NiSnSb$_2$ [R3m] was studied in DFT (LDA), where its formation energy equals 0.11 eV/atom.